DFT results

| formula | symmetry | system | method | remark | result | experimental value |
|---|---|---|---|---|---|---|
| zircon-type lutetium orthovanadate | - | tungsten-on-lutetium substitution, on 1 of 6 sublattice sites | vdW-DF | - | net spin moment of the cell 2.934 μB; largest spin moment on one atom 1.215 μB | - |
| Al4Pt2RhRu | P4mm | - | OFR2 | doubtful: it includes the strain energy of another functional's geometry | formation energy -0.93 eV/atom | - |
| SnLiBr3 | R3c | (11-20) surface plane, 10.8 Å thick film | r²SCAN | - | electron affinity 3.60 eV | - |
| Cu5Ge | C2/m | - | HSE06 | - | density of states within about 0.4 eV of the Fermi level 0.227 states/eV per atom | - |
| Ni3Fe2Mn | Amm2 | - | BEEF-vdW | - | density of states within about 0.2 eV of the Fermi level 1.102 states/eV per atom; spin polarisation near the Fermi level -28.41 %; largest spin moment on one atom 2.712 μB | - |
| Al5GaAs5Sb | P3m1 | neutral arsenic monovacancy (site 2 of 5), simulation box of 48 atoms | r²SCAN | - | mean outward shift of the defect site's first shell of neighbours -0.198 Å; largest shift of a host atom 0.553 Å | - |
| Fe2Gd | Fd-3m | - | PBEsol | - | lattice constant a 7.120 Å | a = 7.367 Å (as prepared, not degassed, possible hydrogen contamination) |
| YCu3Se3 | R-3 | - | DD-r²SCANH | - | calculated widest gap near the Fermi level 1.960 eV; calculated gap between filled and empty levels 1.960 eV | YCu3Se3 (trigonal, P-3): band gap 0.88 eV (thermal gap from conductivity) |
| WNb | Fd-3m | (111) surface plane, 7.4 Å thick film | r²SCAN | - | surface energy 3.16 J/m2 | - |
| silicon dioxide (SiO2) | R-3 | gallium-on-silicon substitution, dopant: Ga, 16.7% | r²SCAN+D3(BJ) | - | net spin moment of the cell 1 μB; largest spin moment on one atom 0.383 μB | - |
| BeNaSb | P6_3/mmc | silicon-on-antimony substitution, on 1 of 8 sublattice sites | HSE06 | doubtful | net spin moment of the cell 0.000 μB; largest spin moment on one atom 0.000 μB | - |
| Au3BaSi | R3m | (11-20) surface plane, 6.8 Å thick film | HSE03 | doubtful: the cells may differ in a second way, such as a distortion that only some of them made, so their differences needn't come from the stated change | work function 3.72 eV | - |
| Be2LiNaAs2 | P-3m1 | - | sX-LDA | - | mean electron effective mass 0.37 m_e | - |
| Mn2Pd6Ag | C2/m | - | r²SCAN | not the ground state | volume 15.2 Å³/atom | - |
| double perovskite strontium aluminum tantalate | Fm-3m | indium-on-strontium substitution, dopant: In, 12.5% | LDA | - | net spin moment of the cell 0.981 μB; largest spin moment on one atom 0.442 μB | - |
| ZnHgSSe | Pm | antimony-on-zinc substitution (site 1 of 3), on 1 of 6 sublattice sites | r²SCAN | - | calculated widest gap near the Fermi level 0.214 eV; calculated gap between filled and empty levels 0.000 eV | - |
| BiSc4Te2S | Pmmm | - | PET-OMat-S (machine-learned potential) | - | bulk modulus 66 GPa | - |
| TiGe | Cmcm | (001) surface plane, 5.5 Å thick film | HSE06 | - | work function 4.04 eV | - |
| platinum sesquisulfide (Pt2S3) | R-3m | neutral sulfur monovacancy (site 1 of 3), 30-atom cell, S-rich growth conditions | r²SCAN+D3(BJ) | - | formation energy 2.34 eV | - |
| Hg3BeTeS3 | R3m | - | r²SCAN | - | longitudinal speed of sound in a polycrystal 3.347 km/s; transverse speed of sound in a polycrystal 1.684 km/s; elastic Debye temperature 192.8 K | - |
| PbNiF6 | R-3 | (10-10) surface plane, 6.0 Å thick film | r²SCAN | - | surface energy 0.61 J/m2 | - |
| InSbTe2 | R3m | - | PBEsol | - | calculated band gap 0.00 eV | - |
| GaNi2La | P6_3/mmc | - | PBEsol+DMFT | - | largest lasting moment of a d shell in the paramagnet 0.062 μB; largest instantaneous moment of a d shell 0.995 μB; mass enhancement of the quasiparticles 1.209 | - |
| LiLa2CuO2S2 | P-4m2 | - | PBEsol | - | lattice constant a 3.956 Å; lattice constant c 8.422 Å | - |